DFT results

Q: What does r2SCAN give for FeZn2Al4Ga2 (Amm2, #38) (remark: doubtful: the cell and its end members may not have kept one structure)?
A: The mixing enthalpy with respect to P-62m FeZn2Al6 and P-62m FeZn2Ga6 is -2.085 meV/atom.